Simulation summary

## SiO<sub>2</sub>(001) [P4<sub>1</sub>2<sub>1</sub>2] deposited on monoclinic LaNbO<sub>4</sub>(110)
r²SCAN+rVV10 with HSE06 band edges results
valence band discontinuity ΔE<sub>v</sub> (positive if higher in SiO<sub>2</sub>): -1.17 eV
conduction band discontinuity ΔE<sub>c</sub> (positive if higher in SiO<sub>2</sub>): 1.12 eV

## tetragonal PbTiO<sub>3</sub>(100) deposited on stannite-type Cu<sub>2</sub>CdSnTe<sub>4</sub>(001)
r²SCAN+rVV10 with HSE06 band edges results
valence band discontinuity ΔE<sub>v</sub> (positive if higher in PbTiO<sub>3</sub>): -1.75 eV
conduction band discontinuity ΔE<sub>c</sub> (positive if higher in PbTiO<sub>3</sub>): 0.60 eV

## cubic Si(110) deposited on SiC(110) [F-43m]
r²SCAN+rVV10 with HSE06 band edges results
valence band discontinuity ΔE<sub>v</sub> (positive if higher in Si): 1.40 eV
conduction band discontinuity ΔE<sub>c</sub> (positive if higher in Si): 0.29 eV
experimental value: the interface of Si with SiC (amorphous): valence band offset 0.6 eV (in size, film, both layers hydrogenated amorphous, stoichiometric SiC, approximate, XPS)

## F-43m ZnTe(110) on P-4m2 InGaSb2(100) [zincblende (110)], fit 2
r²SCAN+rVV10 with HSE06 band edges results
remark: not checked against measurements
valence band discontinuity ΔE<sub>v</sub> (positive if higher in ZnTe): -0.84 eV
conduction band discontinuity ΔE<sub>c</sub> (positive if higher in ZnTe): 1.08 eV

## P-4m2 AlInP2(100) [zincblende (110)] on Fddd Ag2SO4(011)
r²SCAN+rVV10 with HSE06 band edges results
valence band discontinuity ΔE<sub>v</sub> (positive if higher in AlInP<sub>2</sub>): 2.22 eV
conduction band discontinuity ΔE<sub>c</sub> (positive if higher in AlInP<sub>2</sub>): 1.24 eV

## rhombohedral KLaTe<sub>2</sub>(10-11) deposited on rhombohedral LiNbO<sub>3</sub>(11-20)
r²SCAN+rVV10 with HSE06 band edges results
valence band discontinuity ΔE<sub>v</sub> (positive if higher in KLaTe<sub>2</sub>): 3.42 eV
conduction band discontinuity ΔE<sub>c</sub> (positive if higher in KLaTe<sub>2</sub>): 0.34 eV

## orthorhombic GeS(100) deposited on orthorhombic PtF<sub>4</sub>(110)
r²SCAN+rVV10 with HSE06 band edges results
valence band discontinuity ΔE<sub>v</sub> (positive if higher in GeS): 0.80 eV
conduction band discontinuity ΔE<sub>c</sub> (positive if higher in GeS): -0.81 eV

## F-43m CuI(110) on F-43m CdS(110)
r²SCAN+rVV10 with dielectric-dependent hybrid r²SCAN band edges results
remark: not checked against measurements
valence band discontinuity ΔE<sub>v</sub> (positive if higher in CuI): 1.33 eV
conduction band discontinuity ΔE<sub>c</sub> (positive if higher in CuI): 1.66 eV